Computed values

Sn on Ga's site near the interface of amorphous Al2O3 on β-Ga2O3(-201), 7.0 Å deep, β-Ga2O3 side of interface 1 by TASK (remark: one site in one model; shallow levels aren't counted) -> stable charge across the gap of β-Ga2O3 1 e